Calculated properties

When Mo3HfO8 (P63mc, hexagonal) (compare: mixture) is calculated with RPBE against the same mixture relaxed again, the ΔE_RPBE vs. competing-phase mixture is 64 meV atom⁻¹.